formula & space group & system & theory & remark & result \\
\hline
GeSi11 & Cm & neutral Si vacancy (site 9 of 11), 36-atom cell & MS2 & doubtful & net spin moment of the cell 0.222 μB; largest spin moment on one atom 0.138 μB \\
La$_4$ScIn$_3$O$_{12}$ & #2 & - & MACE-MPA-0+D3(BJ) (machine-learned potential) & - & volume 13.9 Å³ per atom \\
LaIrSi$_3$ & #107 & - & BLYP & - & density of states within about 0.4 eV of the Fermi level 0.315 states/eV per atom \\
HfZr$_2$N$_3$ & #10 & neutral native N interstitial (N$_{\mathrm{i}}$), 24-atom cell, chemical potentials of the pure elements & PET-OMat-S (machine-learned potential) & - & formation energy 2.93 eV \\